Computed values

orthorhombic ordered Ga0.75Al0.25As in Amm2 by MACE-MPA-0 (machine-learned potential) => volume per atom 23.6 Å^3/atom